crystal; symmetry; case; theory; result
zirconium iron hydride Zr₂FeH₃; P6₃/mmc; -; r2SCAN; total magnetic moment per atom 0.21 Bohr magnetons per atom
Sr₂SiP₄; I4̄2d; -; r2SCAN; enthalpy of formation -0.90 eV/atom
cesium potassium gallium fluoride Cs₂KGaF₆; Fm3̄m; -; r2SCAN0; "calculated minimum direct band gap 10.14 eV; density ρ 4.55 g/cm³; formation energy ΔE_cp relative to the most competing phases -37 meV per atom"
LuOCl; P4/nmm; -; r2SCAN; "density ρ 7.67 g/cm³; formation energy ΔE_cp relative to the most competing phases 70 meV per atom; cohesive energy 6.14 eV/atom"
Rb2Fe3U2O10; P1; -; r2SCAN+U; "density ρ 6.36 g/cm³; formation energy ΔE_cp relative to the most competing phases 106 meV per atom"
Ba2Bi3; Fmmm; -; PBE; "density ρ 7.51 g/cm³; formation energy ΔE_cp relative to the most competing phases 9 meV per atom; cohesive energy 3.05 eV/atom; electronic DOS g(E_F) 0.52 per eV per atom"
Li₅CaYbBi₃ intermetallic; I4mm; -; r2SCAN+rVV10; total magnetic moment per atom 0.00 Bohr magnetons per atom
SbAs3Se6; P1; -; r2SCAN+rVV10; "density ρ 5.08 g/cm³; formation energy ΔE_cp relative to the most competing phases 9 meV per atom; cohesive energy 2.98 eV/atom"
lanthanum manganese hydride La₂MnH₇; R3̄m; -; r2SCAN; total magnetic moment per atom 0.00 Bohr magnetons per atom
Mg(BF₄)₂; P3̄m1; -; vdW-DF-cx; "density ρ 2.46 g/cm³; formation energy ΔE_cp relative to the most competing phases -29 meV per atom"
manganese chromium sulfide Mn₃Cr₂S₆; P3̄m1; -; r2SCAN+rVV10; mean atomic volume 17.4 A^3/atom
Cs4InCrCl8; I4/mmm; -; r2SCAN+U; mean atomic volume 53.9 A^3/atom
RbFeSi2O6; P1; -; the learned potential PET-OMATPES, at its own relaxed structure and not DFT's; "mean atomic volume of the MLFF-optimized structure 16.07 A^3/atom; ML-potential energy of formation for structures optimised with the same potential -2.535 eV/atom; ΔE_MLIP vs. competing phases (all phases MLIP-relaxed) 35 meV per atom"
titanium vanadium arsenide Ti₂VAs₂; I4/mmm; -; r2SCAN; "density ρ 6.24 g/cm³; formation energy ΔE_cp relative to the most competing phases 52 meV per atom; cohesive energy 4.85 eV/atom; electronic DOS g(E_F) 0.58 per eV per atom"
Lu₁₃Pd₆ intermetallic; Im3̄; -; r2SCAN; "site magnetic moment (max.) 0.50 μB; saturation magnetic polarisation J_s 0.07 T; abs((N_↑ − N_↓)/(N_↑ + N_↓)) at E_F 19 %; lowest energy among non-FM spin configurations, referenced to FM 55 meV per magnetic atom"
Nb4SnB4; Immm; -; PBE; calculated band gap E_g 0.00 eV
Be2B6ON6; R-3m; no spin; r2SCAN; "density ρ 3.26 g/cm³; cohesive energy 6.27 eV/atom; electronic DOS g(E_F) 0.072 per eV per atom"
cobalt chromium oxide Co₂Cr₃O₈; R3̄m; -; r2SCAN; enthalpy of formation -1.87 eV/atom
FeRu(BO₃)₂; P1̄; -; r2SCAN+U; "density ρ 4.88 g/cm³; formation energy ΔE_cp relative to the most competing phases 54 meV per atom"
lithium cobalt palladium fluoride LiCoPdF₆; P4₂nm; -; r2SCAN; "max. AM spin splitting 0.21 eV; mean altermagnetic band splitting 0.038 eV; energy of the lowest non-altermagnetic order relative to the lowest altermagnetic order 0.0 meV per magnetic atom"
KBiP₂S₆; P2₁; -; r2SCAN; enthalpy of formation -0.63 eV/atom
lithium manganese nickel germanide Li₃Mn₄Ni₄Ge₄; P4̄3m; double counting: fixed, kelvin: 600; PBEsol+DMFT at 600 K with a fixed double counting; magnetic-ion PDOS normalized to the total DOS at the poorer DMFT gap edge (0 when the gap is absent or determined by a wide band) 0.0 %
Zr₃Pt₂CuAl₃ intermetallic; P6̄2m; -; r2SCAN; "rigidity modulus 57 GPa; Young's modulus E 153 GPa"
B2 AuZn; -; -; PBE; total magnetic moment per atom 0.00 Bohr magnetons per atom